{"compound": "a Si dangling bond (backed by three Si) near the interface of HfO2 on Si(001)", "system": "0.7 Å into the Si from interface 2, the lower (001) face of Si against HfO2, total charge -1, reaction: Si-H → bare Si + H in a nearby bond", "method": "HISS", "remark": "one path at one site in one model; the same calculation in HSE06 missed its lab check", "energy of the transition state relative to the neutral passivated site alone and an electron at the conduction edge of Si [eV]": 1.97}